compound	symmetry	system	theory	remark	result
trigonal Al3N2P	P3m1, no. 156	-	SevenNet-l3i5 (machine-learned potential)	without LO-TO splitting	highest zone-center phonon frequency 710 cm-1
rhombohedral GaSb	R-3m, no. 166	uniaxially strained by -2% along [0001]	PET-MAD-S 1.6 (machine-learned potential)	-	energy relative to the unstrained cell 3.253 meV/atom; uniaxial stress, positive in tension -1.782 GPa
rhombohedral Li2MgZnN2	R3m, no. 160	-	GGA-PBEsol	-	lowest optical phonon at the zone centre (negative if imaginary) 199.5 cm⁻¹; mean electronic relative permittivity 5.940; long-wavelength refractive index (mean over directions) 2.437
HfZr2TaN4	P2/m	-	r²SCAN	-	formation energy -1.70 eV/atom
YZrB4	P6/mmm	-	mBEEF	-	density of states within about 0.2 eV of the Fermi level 0.226 states/eV per atom
orthorhombic FeSeS	Pmn21, no. 31	under +2.25% shear between [010] and [001]	vdW-DF-C09	-	energy relative to the unstrained cell 3.275 meV/atom; shear stress 3.130 GPa
monoclinic InAl2PAs2	Cm, no. 8	-	GGA-PBEsol	-	shear modulus (Hill average) 36.62 GPa; Young's modulus (Hill average) 93.70 GPa; Poisson's ratio (Hill average) 0.279; Vickers hardness (empirical estimate) 5.530 GPa; longitudinal speed of sound in a polycrystal 5.395 km/s
TaW2Ru	C2/m	-	HSE	without LO-TO splitting	highest zone-center phonon frequency 236 cm-1